First-principles data

KFeSSe (Cc) ((001)-plane biaxial strain: +3.6%) was studied in DFT-PBE (remark: not the ground state), where its maximum distance from Se to its first-shell neighbors equals 2.349 angstrom and its strain perpendicular to the (001) plane equals -1.221 %.

Cu3NbSe2S2 (Cmm2) (+0.5% biaxial strain in the (001) plane) was studied in DFT (r2SCAN), where its maximum distance from Se to its first-shell neighbors equals 2.487 angstrom and its strain perpendicular to the (001) plane equals -0.154 %.